Simulation summary

[revPBE+D3(BJ)] ordered Si0.5Ge0.5O2 (#216) (remark: doubtful: it includes the strain energy of another functional's geometry): mixing energy relative to SiO2 and GeO2 in the Fd-3m structure = 5.681 meV/atom